First-principles data

Experiment gives the (110) surface of Ta (Im-3m) a work function of 4.8 eV (bcc, single crystal, (110) face, thermionic emission). When a (110) slab of alpha-tantalum (20.9 Å film) is calculated with PBE, the work function is 4.74 eV. When a (110) slab of TiNiSi (space group F-43m) (9.9 Å film) is calculated with PBE, the surface energy is 2.34 J/m². When a (101) slab of BaMn₂Sb₂ (space group I4/mmm) (8.4 Å film) is calculated with PBEsol (remark: not the ground state), the work function is 3.18 eV. Measurements on bulk Al4SiO8 (mullite, Pbam) find a band gap of 7.7 eV (single crystal, electron energy loss). We ran LDA on a (001) slab of Al₄SiO₈ (space group C2/m) (7.4 Å film) and found that its calculated band gap is 2.23 eV. When ordered Hf₀.₅Zr₀.₅NbO₄ (space group Pm) is calculated with PBEsol, the volume is 10.9 Å³ per atom. We ran PET-OMat-S (machine-learned potential) on the (110) surface of B2 CoFe (space group Pm-3m) (10.0 Å film) and found that its surface energy is 2.31 J/m². We ran PET-OMat-S (machine-learned potential) on ordered Sn₃Ge₁.₅Si₀.₅Pb (space group C2) and found that its energy of formation is 0.13 eV per atom. We ran PBE on TaNb3N4 (space group C2) and found that its mean distance from Nb to its 6 nearest neighbours is 2.242 Å and its mean distance from Ta to its 6 nearest neighbours is 2.232 Å.